MACE-MPA-0 (machine-learned potential) predicts that Pt4As7Sb (space group R3, rhombohedral) has a bulk elastic modulus of 129 GPa.